Calculated properties

Calculations on Br substituting for Te (site 3 of 3) in Mo4S2Se3Te3 (P1) (1 in 6) with HSE06+D3(BJ) yield a theoretical largest gap near E_F of 0.698 eV.

With DFT-r2SCAN, we obtain for a Ga(Tl) center in Cl6CsHgTl (P312, No. 149) (1/6 substitution) a theoretical largest gap near E_F of 2.484 eV and a theoretical electronic gap between occupied and empty levels of 2.484 eV.